{"compound": "CaF2(111)", "system": "reaction Ca* + F* + Sn(acac)2(g) → Ca(acac)* + SnF(acac)(g) at a top Ca atom (originally bonded to 7 F), 1.52 nm² cell", "method": "HSE06-D3(BJ)//r2SCAN+rVV10", "remark": "not checked against measurements", "ΔE_rxn for the ligand-uptake step [eV]": 0.10}
{"compound": "gas-phase reaction e + C2H5Br → CH3⁺ + CH2Br + 2e", "system": "parent molecule: bromoethane", "method": "PBE0-D3(BJ)//ωB97X-D3(BJ)", "thermodynamic threshold energy at 0 K [eV]": 13.72}
{"compound": "TiN(111) with a complete NH monolayer at the would-be N positions", "system": "Hf atom (in C6H18HfN3; bonded to 3 N, and to 3 N of the surface) of the adsorbed product of the step N-H* + Hf(NMe2)4 → N-Hf(NMe2)3* + HNMe2, coverage 1.08 per nm²", "method": "RPBE ΔSCF on r2SCAN+rVV10 geometries", "remark": "not checked against measurements; an idealized termination; the product may have lower forms; less sure for a transition metal in a compound", "core-level Hf 4f7/2 binding-energy shift (relative to Hf bonded to 4 N in gaseous Hf(NMe2)4, after adding the adsorbate-free surface's work function) [eV]": -2.20}
{"compound": "β-Si3N4", "space_group": "P63/m", "system": "boron-hydrogen pair (B_{Si}–H_{i}), in its lowest form at each charge", "method": "DFT-r2SCAN", "remark": "not checked against measurements", "algebraically smallest eigenvalue of Pij, the elastic dipole tensor, in the 0 charge state (positive if the crystal expands) [eV]": -10.5, "intermediate eigenvalue of the elastic dipole tensor in charge state 0 (positive for lattice expansion) [eV]": -3.1, "maximum eigenvalue of the elastic dipole tensor Pij for q = 0 (positive = expansive) [eV]": 6.1}
{"compound": "(0001) surface of wurtzite CoO bearing 5.7 bridging OH groups per square nanometre, representing cobalt native oxide", "system": "reaction [C2H3O2]* + MoO2Cl2 → Cl* + [C2H3O2]MoO2Cl* at a full inhibitor layer of acetic acid (bound by AcOH + OH* → C2H3O2* + H2O; 5.7 per nm²), 1.40 nm² cell, gas at 10 Pa", "method": "transition-state theory on HSE06-D3(BJ)//r2SCAN+rVV10", "remark": "not checked against measurements; from a constrained structure, not a true saddle; in the adsorbed product the ligand only bridges to the surface; its electronic state is in doubt; the product can fall back, so it assumes a further step that takes 1 s; with estimated vibrations", "log10 of the net turnover frequency in s⁻¹ at 250 °C, neglecting competing reactions": -5.1, "log10 of the net turnover frequency in s⁻¹ at 400 °C, neglecting competing reactions": -6.8, "log10 of the net turnover frequency in s⁻¹ at 550 °C, neglecting competing reactions": -7.9}
{"compound": "gaseous Ru(N2)", "system": "name: (dinitrogen)ruthenium", "method": "ωB97M-V without VV10//ωB97X-D3(BJ)", "remark": "not checked against measurements", "mean static electronic polarizability ⟨α⟩ [Å³]": 8.52}
{"compound": "α-cristobalite-type SiO2(101) with a surface fluorine concentration of 4.9 × 10¹⁸ atoms m⁻²", "system": "C atom (bonded to H and 2 C; one of 3 alike) of intact adsorbed pyridine, coverage 0.61 per nm²", "method": "PBEsol ΔSCF on r2SCAN+rVV10 geometries", "remark": "not checked against measurements", "core-level C 1s binding-energy shift (relative to C bonded to H and 2 C in gaseous pyridine, 1.39 and 1.39 Å from its heavy neighbours) [eV]": 0.93}
{"compound": "monoclinic ZrO2", "system": "oxygen–zirconium divacancy (V_{O}–V_{Zr}), charge -1, spin 1/2, on the O site with 3 Zr at a mean 2.09 Å, about C1 symmetry, nucleus: O with 2 Zr at 2.15 to 2.22 Å, with the most spin", "method": "PBEsol on HSE06 geometries", "remark": "this charge is never the stable one", "a_iso(¹⁷O) [MHz]": -25.3, "¹⁷O dipolar hyperfine coupling T (A∥ = a_iso + 2T) [MHz]": -106, "e²qQ/h for ¹⁷O [MHz]": -12.1, "atomic spin population (Voronoi partitioning) [electrons]": 0.735}
{"compound": "gaseous ReOBr⁻", "system": "doublet, anion of: bromooxorhenium", "method": "B2GP-PLYP-D3(BJ)//ωB97X-D3(BJ)", "electronic spin-state splitting E_quartet − E_doublet [eV]": 0.36}
{"compound": "HfO2", "space_group": "Pca21", "system": "Pb on Hf's site, with the pure elements as reservoirs", "method": "r2SCAN with HSE06 band edges", "remark": "not checked against measurements", "ΔHf (EF = E_VBM + Eg/2) [eV]": 8.96, "lowest-formation-energy charge state at midgap [e]": -2}
{"compound": "orthorhombic HfO2(100) on amorphous SiO2", "system": "Si atom (bonded to 4 O at 1.58 to 1.61 Å; 5.9 Å into the amorphous SiO2 from the interface) (the lower in binding energy of 2 such) in a stack", "method": "DFT-HSE06", "remark": "one small model of the interface", "IAO-derived net atomic charge q(Si) in the ground state [e]": 1.86}
{"compound": "reaction Ta(N(CH3)2)N* → Ta(N(CH3)2)* + N* on N-terminated ε-TaN(10-11)", "method": "r2SCAN+rVV10//rev-vdW-DF2", "remark": "this method puts whole depositions too far uphill", "reaction energy E_rxn, non-interacting separate adsorbates [eV]": 1.15}
{"compound": "the Ta vacancy on Si/Ta-terminated CuAl2-type Ta2Si(110)", "system": "ideal cut, lowest-energy termination", "method": "RPBE", "remark": "the same calculation in r2SCAN missed its lab check on pure metals' adatoms; a lower path may exist; this ideal face wouldn't be stable in equilibrium", "energy barrier to migration at right angles to [001] [eV]": 4.70}
{"compound": "bare C54-phase TiSi2(001)", "system": "intact adsorbed SiMe3Cl, coverage 0.64 per nm²", "method": "r2SCAN on r2SCAN+rVV10 geometries", "remark": "the thin slab distorts; the surface is metastable, as it has a lower form; at best metastable, as a reacted form is lower", "work function (WF) of the surface with the adsorbed species [eV]": 3.08}
{"compound": "Si(100) 2×1 with both atoms of every dimer bearing one H, and Br in place of 6.8 H per nm²", "system": "reaction H(surface) + HBr(g) → Br(surface) + H2(g), 1.18 nm² cell", "method": "HSE06//r2SCAN+rVV10", "remark": "r2SCAN+rVV10 missed its lab check on metals", "mean ΔE_rxn from zero up to this coverage [eV]": -0.62, "mean differential reaction energy over the coverage step from 5.1 per nm² to this coverage [eV]": -0.51}
{"compound": "amorphous InGaZnO4 of low density (4.75 g/cm³)", "system": "O atom (bonded to 2 Ga; to 1 In and 2 Ga without the defect; 3.57 Å from the defect) at an O vacancy holding one H (charge -1; as H on metal; the missing O was bonded to 2 In and 1 Ga; nearest metals Ga at 1.9 Å, In at 2.0 Å, In at 2.2 Å, Zn at 3.3 Å and Zn at 3.4 Å)", "method": "DFT-r2SCAN", "remark": "not checked against measurements; a learned potential made the glass; the structure isn't a minimum in HSE06; metals trap two of the electrons, and in HSE06 such forms are almost never as stable as charge +1; without the cell's charged background, about 0.2 eV higher per unit of positive charge; with the core hole its sign may differ", "initial-state chemical shift of the O 1s binding energy from its mean in the defect-free film [eV]": -0.72, "initial-state O 1s core-level binding energy shift relative to the same atom in the defect-free structure [eV]": -0.94}